| crystal | case | method | remark | result |
|---|---|---|---|---|
| non-crystalline SiOₓ of composition x = 1.5 (Si44O66 cell) | reaction Si-O + H2 → Si-H + H-O of one molecule with one Si-O bond, in the activated complex for reaction at Si in 4-fold O coordination, cleaving a typical 1.6 Å bond to O that links 2 Si at an angle of 156° | r2SCAN+rVV10 | the glass is a bond-switching model; the attacked bond doesn't fully break; a higher saddle may lie on the way | imaginary frequency (rest of the glass fixed) 936 cm⁻¹; internuclear distance r between the attacked silicon and the leaving oxygen 1.80 Å; Si···H separation of the attacked centre and the guest molecule's attacking atom 1.62 Å; interatomic distance between the reacting molecule's attacking H and the migrating H 1.21 Å; distance between the leaving-group oxygen and the transferring hydrogen 1.10 Å |
| non-crystalline ZrSiO4 | reaction Si-O + H2 → Si-H + H-O of one molecule with one Si-O bond, at the transition state, for one typical 1.65 Å Si–O bond, with the attacked Si bonded to 4 O and the leaving O to 1 Si and 2 Zr at 98° and 139° to the bond | r2SCAN+rVV10 | a learned potential made the glass; the attacked bond doesn't fully break | imaginary frequency (rest of the glass fixed) 1040 cm⁻¹; internuclear distance r between the attacked silicon and the leaving oxygen 1.94 Å; Si···H separation of the attacked centre and the guest molecule's attacking atom 1.63 Å; interatomic distance between the reacting molecule's attacking H and the migrating H 1.02 Å; distance between the leaving-group oxygen and the transferring hydrogen 1.21 Å |
| amorphous Hf2Si2O5N2 | reaction Hf-N + H2 → Hf-H + H-N of one molecule with one Hf-N bond, at one 2.22 Å bond picked as typical, with the attacked Hf bonded to 3 O and 4 N, and the leaving N to 4 Hf at angles of 94°, 112° and 113° to the bond, at the transition state | r2SCAN+rVV10 | a learned potential made the glass; other bonds change too; the attacked bond doesn't fully break | imaginary frequency (rest of the glass fixed) 73 cm⁻¹; internuclear distance r between the attacked hafnium and the leaving nitrogen 2.33 Å; Hf···H separation of the attacked centre and the guest molecule's attacking atom 2.24 Å; interatomic distance between the reacting molecule's attacking H and the migrating H 1.90 Å; distance between the leaving-group nitrogen and the transferring hydrogen 1.04 Å |